Calculated properties

B2 Ru5 Sn1 Ta2 [P4/mbm, No. 127] by DFT-PBE -> bulk modulus K 264 GPa
ThCr2Si2-type HoIr₂Si₂ by DFT-PBE -> bulk modulus K 180 GPa
Ga3 Os7 Ta2 Zr2 [R3̄m, No. 166] by DFT (r2SCAN) -> bulk modulus K 259 GPa
Ir3 S8 [R3̄, No. 148] by DFT (r2SCAN) -> bulk modulus K 124 GPa
Ge1 Hg2 Te4 [I4̄2m, No. 121] by r2SCAN+rVV10 -> bulk modulus K 21 GPa
La2 O2 Sb1 [I4/mmm, No. 139] by DFT (r2SCAN) -> bulk modulus K 67 GPa
Ba2 Bi2 K1 O7 [I4mm, No. 107] by DFT (r2SCAN) -> bulk modulus K 95 GPa
Cl4 K1 Tl1 [I4₁/a, No. 88] by DFT (r2SCAN) -> bulk modulus K 14 GPa
Ga2 Rh1 Ru1 Y2 [Pmn2₁, No. 31] by DFT-PBE -> bulk modulus K 107 GPa
LiAlO2 [Cccm] by DFT (r2SCAN) -> bulk modulus K 171 GPa
beta-BeO by DFT-PBE -> bulk modulus K 197 GPa [lab value: BeO (P63mc): bulk modulus 220.1 GPa (adiabatic)]
Cs2WO4 [C2/m] by r2SCAN+rVV10 -> bulk modulus K 26 GPa
Co1 O6 Pa2 [Pbcn, No. 60] by r2SCAN+U -> bulk modulus K 199 GPa
famatinite-type Cu₃AsSe₄ by r2SCAN+rVV10 -> bulk modulus K 72 GPa
Hg1 Te4 Ti1 Tl2 [I4̄2m, No. 121] by r2SCAN+rVV10 -> bulk modulus K 28 GPa
Ca2Pt2Hg [Immm] by DFT (r2SCAN) -> bulk modulus K 83 GPa
C2 Nb1 V1 [R3̄m, No. 166], treated as non-magnetic by DFT (r2SCAN) -> bulk modulus K 310 GPa
F6 Na1 P1 [R3̄, No. 148] by DFT (r2SCAN) -> bulk modulus K 13 GPa
ZrAg2Cd [Fm-3m] by DFT (r2SCAN) -> bulk modulus K 113 GPa
Cu1 Sn1 Zr6 [Fm3̄m, No. 225] by DFT (r2SCAN) -> bulk modulus K 104 GPa
Al2VO4(PO4) [C2] by r2SCAN+U -> bulk modulus K 8 GPa
Al1 Cs1 Ge3 O8 [P1̄, No. 2] by r2SCAN+rVV10 -> bulk modulus K 99 GPa
Ni2 Sc1 Si2 [I4/mmm, No. 139] by DFT (r2SCAN) -> bulk modulus K 155 GPa
Ba1 Fe2 Se4 [I4/m, No. 87] by DFT (r2SCAN) -> bulk modulus K 27 GPa